{"formula": "amorphous indium gallium zinc oxide with an atomic ratio of In:Ga:Zn = 3:1:1", "case": "O atom (bonded to 1 In, 1 Ga and 1 Zn; 3.44 Å from the defect) at interstitial H (charge +1; as a hydroxyl; nearest metals In at 2.6 Å, In at 2.6 Å, In at 3.0 Å, Ga at 3.2 Å and In at 3.8 Å)", "xc": "HSE06 on r2SCAN geometries", "remark": "such values missed their lab check; a learned potential made the glass", "¹⁷O quadrupolar coupling constant C_Q [MHz]": -3.86}
{"formula": "Si(111) with one Cl on each top Si atom", "case": "etch step Cl2(g) → Cl (held as an anion, near the surface but with no covalent bond to it) + Cl (on its neighbour Si and a further Si), with the surface's Si-Si parted (the first reaction of Cl2 near the Si-Si back bond of (*Si)3SiCl), 1.15 nm^2 surface supercell", "xc": "HSE06-D3(BJ)//r2SCAN+rVV10 with a CCSD(T) cluster correction", "remark": "r2SCAN+rVV10 missed its lab check on barriers; another bond may react more easily", "reaction barrier with respect to the adsorbed reactant [eV]": 2.03, "apparent activation barrier relative to the separated reactants [eV]": 1.89, "reverse activation energy [eV]": 0.19, "overall activation energy, taken as the largest climb from any state to a later one [eV]": 2.03}
{"formula": "dissociation of adsorbed CCH2CHC into adsorbed CCHCHC and H on Ir(211)", "xc": "optB88-vdW//rev-vdW-DF2", "remark": "the same calculation in rev-vdW-DF2 missed its lab check", "Ea from the adsorbed reactant [eV]": 1.11}
{"formula": "pristine GaN(10-10)", "case": "Si atom (in C2H6ClSi; bonded to 2 C and Cl, and to N of the surface) of reacted SiMe3Cl (split into C2H6ClSi (on Ga and N) and CH3 (on Ga)), adsorption density 1.01 nm⁻²", "xc": "HSE06 ΔSCF on r2SCAN+rVV10 geometries", "remark": "its lab check passed, but had no case like this; other products may be lower", "binding energy Eb of the silicon 2p3/2 level with respect to the vacuum level of the surface without adsorbates (calibrated to one measured line) [eV]": 106.77}